{"compound": "hydroxylated m-HfO2(-111) with 2.3 terminal and 2.3 bridging OH groups per nm²", "system": "band of the rock of CH3 bonded to Si (mixed with the antisymmetric Si-C stretch of CH3 bonded to Si; the lower in wavenumber of 2 such; 2 modes per cell) at the reacting site after the step O-H* + SiMe3(NMe2) → O-SiMe3* + HNMe2, 1.3 nm² per periodic cell", "method": "r²SCAN+rVV10", "remark": "the product may have lower forms", "contribution of the assigned motion to the band [%]": 61}